Computed values

VMoC [P31m], dilute O solute by r²SCAN => heat of solution of oxygen on the carbon sublattice -2.25 eV, enthalpy of solution of O substituting for C at the solubility limit 1.59 eV, ΔV per O-for-C substitution -0.7 Å^3